At the DFT-r2SCAN level, Y2Ni3AlSi4 [P-4m2] shows a plasma frequency ω_p of 4.53 eV, a root-mean-square Fermi velocity of 6.17 ×10⁵ m/s, a bulk resistivity × electron mean free path of 15.7 ×10⁻¹⁶ Ω m², a smallest principal plasma frequency of 2.69 eV, an ω_p,max of 5.22 eV and a ρλ product along the best axis of 12.1 ×10⁻¹⁶ Ω m².
According to r²SCAN+rVV10, C6H8CdN10O2 [Fdd2] has a NN N–H separation of 1.04 Å, a NN C–H separation of 1.09 Å, a NN C–O separation of 1.23 Å, a distance between nearest nitrogen atoms of 1.29 Å, a NN C–N separation of 1.33 Å and a NN Cd–N separation of 2.25 Å.